According to r2SCAN+rVV10, Zn5Ga10Se12S8 in No. 121 has a shear modulus G of 30 GPa and a Young's modulus of 76 GPa.

According to r2SCAN+rVV10, NaTa4Sb2 in No. 139 has an average volume per atom of 21 Å³ per atom.

According to r2SCAN+rVV10, Pb2LaCl2F5 in No. 63 has an average volume per atom of 17 Å³ per atom.

At the r2SCAN meta-GGA level, NbAs (niobium arsenide) in No. 187 shows a shear modulus G of 104 GPa and a Young's modulus of 259 GPa.

According to r2SCAN meta-GGA, a (110)-oriented Cd9In14GeS32 surface in No. 12 has a γ_surf of 0.4 J/m2.

According to r2SCAN meta-GGA, CsLu2Zr2N5 in No. 166 has a D_calc of 8.31 g/cm³, an E_hull (compound itself excluded from the hull) of -2 meV atom⁻¹ and a cohesive energy of 6.16 eV/atom.

At the r2SCAN meta-GGA level, ZrNi4Si2 in No. 136 shows a net magnetization of 0.0 μB/atom.

At the HSE06+D3 level, In3AsSe6 in No. 2 shows an average volume per atom of 24 Å³ per atom.